Calculated properties

beta-gallia (C2/m), pair made of a beryllium atom occupying a gallium lattice site and a beryllium atom occupying a gallium lattice site, charge -1, spin 1/2, on the Ga site with 4 O at a mean 1.84 Å and the Ga site with 4 O at a mean 1.84 Å, about Cs symmetry, nucleus: Ga with 6 O at 1.92 to 2.12 Å, 2.12 Å from the atom with the most spin
functional: PBEsol on HSE06 geometries
remark: the isotropic part lacks core polarization
gallium-69 contact hyperfine constant: -50.6 MHz
⁶⁹Ga anisotropic hyperfine parameter b (A∥ = a + 2b): -1.02 MHz